Q: What does PBEsol on HSE06 geometries give for substitutional Sc on the Hf site neighboring substitutional W on the Hf site (Sc_Hf–W_Hf) in monoclinic hafnium oxide (P2_1/c) (charge -1, spin 1, about C1 symmetry, nucleus: O with 1 W at 1.99 Å, 1 Hf at 2.03 Å and 1 Sc at 2.17 Å, 1.99 Å from the atom with the most spin)?
A: The ¹⁷O isotropic hyperfine coupling constant is 1.11 MHz, the ¹⁷O anisotropic hfi parameter (A∥ − a)/2 is -2.55 MHz, the nuclear quadrupole coupling constant of ¹⁷O is -2.12 MHz and the Voronoi spin population of the atom is 0.068 electrons.

Task: estimate the r2SCAN result for substitutional Be on the Ga site neighboring substitutional Fe on the Ga site (Be_Ga–Fe_Ga) in β-gallium oxide (C2/m) (in its lowest form at each charge) (remark: the supercell may bias an open shell's anisotropy; not checked against measurements).
Answer: dE_f/dε for biaxial strain in the (001) plane, tension positive, q = 0 179 meV/% and strain coefficient of the formation energy for uniaxial stress along [100], tension positive, charge state q = 0 24 meV/%

Task: estimate the RPBE result for diffusion of the interstitial C along the (113) twin boundary in C54 TiSi2 (with a the shortest axis and c the longest) (remark: not checked against measurements).
Answer: migration barrier along [1-10] 1.61 eV, migration activation energy in-plane, at right angles to [1-10] 1.73 eV, minimum migration barrier over directions, relative to the bulk value 0.77 eV and migration barrier in the easiest direction minus the bulk's, plus the segregation energy -1.01 eV

Q: What does r2SCAN ΔSCF on HSE06 geometries give for an O atom (bonded to 1 H at 0.97 Å and 2 Hf at 2.10 to 2.29 Å; bonded to the added H; 1.4 Å into the amorphous HfO2 from the interface) at an O vacancy with added 2 H (charge +4; 0.7 Å into the amorphous HfO2 from the interface) in a stack of a-HfO2/a-In3GaZn2O8 stack (remark: atoms' shifts narrowly missed their lab check; one small model of the interface; includes a wider rearrangement of the stack; the passivant doesn't stay bonded at the defect)?
A: The defect-induced shift in the O 1s binding energy of the same atom is 2.46 eV.

Q: What does PBEsol on r2SCAN geometries give for an interstitial Ga atom (Ga_i) in Ti2AlN (P6_3/mmc) (remark: not checked against measurements)?
A: The dissolution energy of Ga, referenced to bulk Ga is 1.64 eV.

Task: estimate the PBEsol ΔSCF on r2SCAN geometries result for a Si-on-Hf antisite neighboring an O-site vacancy (Si_Hf–V_O) in zircon-type hafnium silicate (charge +2, atom: Si with 6 O at 1.82 to 1.89 Å and 1 Si at 2.66 Å, part of the defect) (remark: such values missed their lab check; the frozen core may make Si's shifts 10 to 20% too large).
Answer: ΔBE(Si 2p) vs. defect-free bulk 2.61 eV

Q: What does RPBE give for Cr segregant at the coincidence interface between Rh(111) and β-Si3N4(0001) (one solute atom per 1.56 nm², matched at 25:3 surface cells, rotated by 30°, Si3N4 strained by 2% and 2%) (remark: not checked against measurements; an idealized interface, with no sites tried inside the Si3N4)?
A: The ΔE_seg for the most stable segregation site, bulk Rh substitutional reference (negative = attractive) is -0.26 eV.

Q: What does HISS give for substitutional Sb on the Zn site (Sb_Zn) in zinc oxide (ZnO) (net spin 0 μB at charge +3 and 1 μB at charge +2, in a metastable form at charge +2) (remark: one charge is never the lowest (negative U); such values missed their lab check)?
A: The vertical excitation energy from the defect level to the CBM, initial charge state +2 is 2.20 eV and the photon energy of vertical emission on hole capture at charge +2, if radiative is 1.27 eV.

Task: estimate the DD-r2SCAN result for a Si-site vacancy neighboring an interstitial H atom (V_Si–H_i) in 4H-silicon carbide (on the hexagonal site of Si, net spin 1 μB at charge 0 and 2 μB at charge -1) (remark: may be a broken-symmetry spin state; the spin is unsure).
Answer: ΔQ (0/-1) 0.71 amu^½ Å and peak atomic displacement for the 0/-1 charge-state pair 0.07 Å

Task: estimate the r2SCAN on HSE06 geometries result for substitutional B on the Mg site neighboring substitutional Li on the Mg site (B_Mg–Li_Mg) in magnesium oxide (MgO) (charge +1, spin 1/2, about Cs symmetry, nucleus: O with 5 Mg at 2.13 to 2.20 Å, with the most spin) (remark: HSE06, which gave the structure, may spread the hole too far).
Answer: nuclear quadrupole coupling constant of ¹⁷O -10.1 MHz and Voronoi spin population of the atom 0.544 electrons

Q: What does rev-vdW-DF2//r2SCAN+rVV10 give for a neutral S atom on Ge's site in hydrogen-terminated Ge(110) surface (1.36 nm² cell) (remark: r2SCAN+rVV10 missed its lab check)?
A: The segregation energy from the sixth to the fourth atomic layer, negative if favourable is 0.00 eV and the sixth-to-top-layer segregation energy, site H evolved as ½ H2 (negative = favourable) is -1.00 eV.

Task: estimate the LC-ωPBE-D3(BJ)/SMD//B3LYP-D4 with no outer waters result for the aqueous conversion of [VO(C2O4)(H2O)3] (distorted octahedral, doublet, ligand bound by 2 carboxyl O) to [VO(C2O4)(H2O)2] (square pyramidal, doublet, ligand bound by 2 carboxyl O) (balanced by liquid water; ligand, in any protonation state: oxalate) (remark: not checked against measurements).
Answer: ΔG° at 25 °C -2.1 kJ mol⁻¹

Q: What does optB86b-vdW on r2SCAN geometries give for substitutional Ge on the C site (Ge_C) in Ti2AlC (P6_3/mmc) (remark: not checked against measurements)?
A: The solution energy of Ge relative to bulk Ge and diamond is 3.88 eV.

Q: What does r2SCAN give for a germanium dangling bond with three silicon neighbors near the interface between SiO2 and relaxed Si0.75Ge0.25(001) (0.5 Å into the Si0.75Ge0.25 from interface 2, total charge +1, reaction: Ge-H + H in a bond of the channel → bare Ge + H2) (remark: one path at one site in one model; may include a change elsewhere in the stack; the same calculation in HSE06 missed its lab check)?
A: The transition state energy (ETS) with respect to the isolated neutral DB, gaseous H2 and a hole at the Si0.75Ge0.25 valence band edge is 1.12 eV and the product-state energy referenced to the neutral dangling bond alone, gaseous H2 and a hole at the valence band edge of Si0.75Ge0.25 is 0.57 eV.

Task: estimate the HSE06 on r2SCAN+rVV10 geometries result for antipolar orthorhombic (Pbca) Hf0.5Zr0.5O2 doped with 6.25 cat.% Er, charge-compensated by oxygen vacancies on 1.56% of the O sites (clamped to the polar phase's (111) plane at +2% biaxial strain, in its own lowest orientation, one quasi-random Hf15Zr15Er2O63 cell) (remark: not checked against measurements).
Answer: total energy difference with respect to the Pca2_1 ferroelectric film -2.4 meV per formula unit

Q: What does r2SCAN+rVV10 give for the etch step (*Si)2SiF2 + Cl2(g) → (*Si)SiClF2 + *SiCl (Cl2 breaking the Si-Si back bond; once the site has reacted with 1 F2) on F/Si(100)-(2×1) with F-Si-Si-F dimers (1.18 nm² cell) (remark: the molecule's second half may instead land elsewhere or escape)?
A: The ZPE correction to the reaction energy (separated reactants → product) is 0.05 eV.

Task: estimate the ωB97X-D3(BJ) result for gaseous Mg(SiMe3)Cl⁺ (doublet, cation of: chloro(trimethylsilyl)magnesium).
Answer: R_Mg–Si 2.823 Å, R_Mg–Cl 2.134 Å and ∠Cl–Mg–Si 175 °

Task: estimate the optB88-vdW//rev-vdW-DF2 result for the reaction ZrCp2Cl2* + SiCl3* → ZrCp2Cl* + SiCl4* on Si-terminated ZrSi2(021) (axes c < a < b) (remark: this method puts whole depositions too far uphill).
Answer: reaction energy relative to isolated adsorbed species, without coadsorbate interactions 1.33 eV

Q: What does r2SCAN give for a free-standing 1.3 nm thick (110) film of Al3Sc (Pm-3m) (9 atomic layers, both faces Al-terminated, with 4.2 N atoms/nm² adsorbed in an ordered layer on the top face, 300 K, current along [1-10]) (remark: not checked against measurements)?
A: The ballistic conductance per unit width for a Fermi level shift of -0.2 eV is 4.21 G₀/nm, the ballistic conductance per unit width for a Fermi level shift of -0.1 eV is 4.68 G₀/nm, the ballistic conductance per unit width for a Fermi level shift of +0.1 eV is 4.97 G₀/nm and the ballistic conductance per unit width for a Fermi level shift of +0.2 eV is 5.00 G₀/nm.

Q: What does r2SCAN with HSE06 band edges give for substitutional Pb on the Ta site (Pb_Ta) in LiNbO3-type lithium tantalate (with the pure elements as reservoirs) (remark: not checked against measurements)?
A: The formation energy ΔEf with the Fermi level at the center of the bandgap is 8.42 eV and the q minimizing the formation energy E_f(q) at EF = Eg/2 above the VBM is -1 e.

Q: What does ωB97M-V/C-PCM//B3LYP-D4 give for the aqueous oxidation of the Cd-Se bond of Cd(OH)(H2O)2-SeH (a cluster model of CdSe) by Br2 (3 further explicit waters, etchant at 1 mol/L, multistep oxidation) (remark: this method missed its lab check; includes the metal's uptake of water; the metal may hold too few waters)?
A: The ΔGRC relative to isolated reactants (T = 25 °C) is -5.4 kJ mol⁻¹, the ΔG_rel of the 2nd intermediate vs. free reactants (intact bond, cleaved oxidant, only water or nothing newly bound to the metal), 25 °C is -90.9 kJ mol⁻¹, the Gibbs energy of the third intermediate relative to the separated reactants (with the bond whole and no new group other than water on the metal after the oxidant has split, 25 °C) is -106.9 kJ/mol, the Gibbs free energy of TS4 (Cd–Br bond formation) relative to the separated reactants at 25 °C is -100.9 kJ mol⁻¹, the Gibbs energy of the fourth intermediate relative to the separated reactants (with the bond whole and a new group other than water on the metal after the oxidant has split, 25 °C) is -117.5 kJ/mol and the relative Gibbs energy of the post-reaction complex (25 °C, separated reactants as zero) is -185.8 kJ mol⁻¹.

Task: estimate the r2SCAN result for an O atom (neighbours Ga at 1.90 Å (which has 4 O), In at 2.13 Å (5 O), In at 2.29 Å (6 O); 2.23 Å from the defect) at an O vacancy (charge +1; the missing O was bonded to 2 In and 1 Ga; nearest metals In at 2.0 Å, Ga at 2.0 Å, In at 2.0 Å, In at 3.5 Å and In at 3.9 Å) in amorphous In-Ga mixed oxide with a molar In-to-Ga ratio of 2:1 (remark: a learned potential made the glass; the structure isn't a minimum in HSE06; it may ionize in a larger cell; this form is never the stable one in HSE06).
Answer: spin-up minus spin-down s-electron count in the atomic PAW sphere 0.005 electrons and p-orbital spin population in the atom's PAW sphere 0.045 electrons

Q: What does PBEsol on HSE06 geometries give for substitutional La on the Zr site neighboring substitutional La on the Zr site (La_Zr–La_Zr) in ordered Hf0.5Zr0.5O2 (Pc) (polar orthorhombic phase, Hf and Zr in alternate (001) planes, charge -1, spin 1/2, about C1 symmetry, nucleus: O with 2 Hf at 2.08 to 2.13 Å and 2 La at 2.30 to 2.39 Å, 4.59 Å from the atom with the most spin) (remark: this charge is never the stable one)?
A: The ¹⁷O isotropic hyperfine coupling constant is -3.81 MHz, the ¹⁷O anisotropic hfi parameter (A∥ − a)/2 is -5.31 MHz, the nuclear quadrupole coupling constant of ¹⁷O is -1.65 MHz and the Voronoi spin population of the atom is 0.033 electrons.

Task: estimate the LDA result for 6-layer WSe2 (AbA/CaC/BcB/CaC/AbA/BcB stacking) (sites lettered from the bottom, anions in capitals) (remark: not checked against measurements).
Answer: change in average atomic-site electrostatic potential from layer 1 to layer 2 (numbered from the bottom up) 78.3 mV, change in average atomic-site electrostatic potential from layer 2 to layer 3 (numbered from the bottom up) 63.7 mV, change in average atomic-site electrostatic potential from layer 3 to layer 4 (numbered from the bottom up) -63.6 mV, change in average atomic-site electrostatic potential from layer 4 to layer 5 (numbered from the bottom up) -65.5 mV and change in average atomic-site electrostatic potential from layer 5 to layer 6 (numbered from the bottom up) -78.3 mV

Q: What does HSE06 give for an interstitial Pt atom (Pt_i) in alpha-alumina (R-3c) (charge +1, spin 1/2, about C1 symmetry, nucleus: O with 4 Al at 1.91 to 2.03 Å and 1 Pt at 2.31 Å, 2.31 Å from the atom with the most spin)?
A: The principal component of A(¹⁷O) with the smallest absolute value is -46.8 MHz, the ¹⁷O principal hyperfine coupling constant (middle by magnitude) is -47.0 MHz, the oxygen-17 hyperfine interaction tensor eigenvalue farthest from zero is -88.8 MHz and the core contribution to the ¹⁷O Fermi contact term is 10.8 MHz.

Q: What does r2SCAN give for substitutional B on the Si sublattice with added H, close to the interface of SiO2 on Si(001) (model 3) (3.5 Å into the Si from interface 1) (remark: one site in one model; this method missed its lab check)?
A: The r(Si-H) at charge 0 is 1.490 Å, the harmonic Si–H stretching wavenumber in charge state 0 is 2167 cm-1, the anharmonic Si–H stretching frequency, charge state 0 is 2094 cm-1, the harmonic Si-D stretching-mode wavenumber in the 0 charge state is 1560 cm-1 and the anharmonic stretch wavenumber of the Si-D bond, charge 0 is 1521 cm-1.

Task: estimate the r2SCAN+rVV10 result for a short-circuited NiAl(110)/wurtzite AlN(0001)/NiAl(110) capacitor (8 cation planes thick, CsCl-type NiAl strained to fit the film, abrupt single-domain model, polarized from bottom to top, with one N moved from the film's outermost layer into the electrode at the top interface, one per 42 Å², neutral cell, planes counted from the interface that the polarization points away from) (remark: not checked against measurements; the electrode is strained by up to 6.0%).
Answer: defect-induced band shift in cation layer 7 with respect to the Fermi level -0.46 eV and defect-induced band shift in cation layer 8 with respect to the Fermi level -0.40 eV

Task: estimate the HSE06-D3(BJ)//r2SCAN+rVV10 result for the reaction Mg(en)* + 2 F* → Mg vacancy + MgF2(en)(g) (en = ethylenediamine) at a top Mg atom (originally bonded to 5 F) on MgF2(110) slab (1.58 nm² cell) (remark: not checked against measurements).
Answer: etch product desorption energy 6.48 eV

Task: estimate the LAK on r2SCAN geometries result for an O atom (bonded to 2 In and 2 Zn at 2.01 to 2.22 Å) in a-In–Ga–Zn–O with cation ratio In:Ga:Zn = 5:1:3 (defect-free, quenched sample 6) (remark: such values missed their lab check; a learned potential made the glass).
Answer: electric quadrupole coupling constant C_Q of the O-17 nucleus 2.44 MHz

Task: estimate the ωB97X-D3(BJ) result for the gas-phase ligand transfer Al(N(CH3)2)3 + Si2H6 -> AlH(N(CH3)2)2 + CH3N(CH3)SiH2SiH3.
Answer: newly formed Al–H bond distance in product 1 1.58 Å, Mayer bond order (MBO) of the newly formed Al–H bond in the first product 0.98, Al Hirshfeld charge (first product) 0.53 e, new Si–N bond length in the second product 1.72 Å, Mayer bond order (MBO) of the newly formed Si–N bond in the second product 1.12 and Hirshfeld charge of the reaction-site Si atom in the second product 0.26 e

Task: estimate the r2SCAN+rVV10 + transition-state theory with a kT/h prefactor result for an O vacancy near the interface of nitrided SiO2 on the polar faces of 4H-SiC (2.3 Å into the amorphous SiO2 from interface 1, the Si face, (0001), of 4H-SiC against nitrided SiO2, total charge 0, reaction: among the atoms of Si-Si + HF, a step that breaks Si-Si and F-H and forms Si-H, Si-H and Si-F) (remark: one path at one site in one model; a more direct path may be much lower; not checked against measurements).
Answer: common logarithm of the forward rate coefficient in s⁻¹, with zero-point correction, at 125 °C -6.4, common logarithm of the forward rate coefficient in s⁻¹, with zero-point correction, at 400 °C 1.7, zero-point-corrected log10 of the reverse reaction rate in s⁻¹ at 125 °C -4.4 and zero-point-corrected log10 of the reverse reaction rate in s⁻¹ at 400 °C 2.9

Q: What does r2SCAN+rVV10 give for an isolated slab with 6 metal-atom layers built from bulk ferroelectric Pca21 ZrO2 in the (010) orientation (polar axis c, 2×1 cell, bare, doped with 1 Al for Zr and 1 interstitial H per 54 Å² cell, dopants in the second cation layer) (remark: not checked against measurements)?
A: The E_sol (from α-Al2O3 and H2O, releasing m-ZrO2) is -0.404 eV per Al and the dopant-induced shift in the vacuum-level step ΔE_vac (dopant side minus far side) is -0.17 eV.